Simulation summary

Crystal & Functional & Nearest-neighbor Mo distance at the lowest-energy site [Å] & z$_{ad}$ − z$_{top}$(clean) at the lowest-energy site [Å] & Bader charge in the most favourable adsorption site [e] & Hirshfeld spin moment (absolute value) of the adsorbed atom at its global-minimum adsorption site [Bohr magnetons] \\
\hline
single B atom adsorbed on Mo(110) & r2SCAN+rVV10 & 2.08 & 1.25 & -0.75 & 0.00 \\